AMSET (on r2SCAN's bands) predicts that orthorhombic S1 Sb2 Se2 (Pnma) (light: sun, lifetime: 1, gap: HSE06, bands: semilocal) has a mobility of electrons in the cell of 45.2 cm²/(V s) and a mobility of holes in the cell of 7.9 cm²/(V s).